{"formula": "Cd₃SSeTe", "sg": "Imm2", "xc": "PBE", "cell parameter a [Å]": 4.431, "lattice constant b [Å]": 4.432, "lattice constant c [Å]": 18.65, "D_calc [g/cc]": 5.223, "mean nearest-neighbour distance [Å]": 2.673, "distance from tellurium to the closest atom in its first coordination shell [Å]": 2.826}
{"formula": "ZnNi₃O₄", "sg": "R3̄m", "xc": "PBEsol", "cell parameter a [Å]": 5.891, "lattice constant c [Å]": 7.185, "D_calc [g/cc]": 7.048, "mean nearest-neighbour distance [Å]": 2.080, "distance from nickel to the closest atom in its first coordination shell [Å]": 2.080, "distance from Ni to its farthest first-shell neighbor [Å]": 2.080}